First-principles data

C1 Cr1 Mo1(11-20) surface [#156], 5.9 Å film | DFT-HSE06 | density of states within about 0.2 eV of the Fermi energy 0.431 states/eV per atom | near-EF spin polarization 13.54 % | largest local magnetic moment (spin contribution) 2.363 Bohr magnetons
L12 TaIr3 [Pm-3m], Zr substituting for Ta, 1 in 8 | DFT-r2SCAN | density of states within about 0.4 eV of the Fermi energy 0.388 states/eV per atom